| formula | symmetry | case | functional | remark | result |
|---|---|---|---|---|---|
| LuScHfO₅ | Cmc2₁ | chlorine-on-oxygen substitution (site 2 of 5), 1 out of 20 | r2SCAN meta-GGA | - | total magnetization of the cell 1 μB; largest local spin magnetic moment μ_spin 0.063 μB |
| TiTaV₂O₆ | R3 | neutral interstitial lithium atom, supercell of 40 atoms | mTASK | doubtful | density of electronic states g(E) within roughly 0.4 eV on either side of the Fermi level 0.062 states/eV per atom; spin polarization near EF -87.95 %; total magnetization of the cell 19 μB; largest local spin magnetic moment μ_spin 2.633 μB |
| NbRuCo | P6₃/mmc | - | DFT (PBEsol) | - | B0 270 GPa |
| CaPdPtAu₄ | I4̄m2 | - | DFT (PBEsol) | - | V/N 18 A^3/atom |
| enargite-type Cu₃SbS₄ | - | silicon-on-copper substitution (site 1 of 2), 1 out of 12 | BEEF-vdW | doubtful: it includes the strain energy of another functional's geometry | substitution energy -0.5 eV |
| In5Te6 | C2/m | neutral C interstitial, 33-atom cell, In-rich | DFT (PBEsol) | - | defect formation energy 3.4 eV |
| PbTi₃O₇ | P2₁/m | antimony-on-titanium substitution (site 3 of 3), 1 out of 12 | SOGGA11 | - | total magnetization of the cell 0.998 μB; largest local spin magnetic moment μ_spin 0.147 μB |
| Pd₅Se | C2/m | - | r2SCAN+D3(BJ) | - | computed band gap 0.0 eV |